DFT results

1. ZnInGaO4 (R3m), Hf on Zn's site, ordered model, charge +2: HSE (remark: its small supercell probably lowers the symmetry) Hf self-force constant along the softest principal axis 29.7 eV/Å², on-site IFC of Hf (intermediate axis) 33.9 eV/Å², largest eigenvalue of the on-site force-constant matrix of Hf 33.9 eV/Å²
2. amorphous SiO2 with 4.1 OH per nm², Si atom (in a molecule with no bond to the surface; bonded to O and 3 C) of intact adsorbed SiMe3(OMe), coverage 0.69 per nm²: r²SCAN on r²SCAN+rVV10 geometries (remark: one small patch, and a learned potential made the glass; the surface is metastable, as it has a lower form) ground-state Bader charge of Si 2.89 e, Bader charge of Si with the core hole (hole charge included) 2.17 e, Bader electrons gained by the adsorbate upon core-hole creation (overestimates the charge transfer) 0.06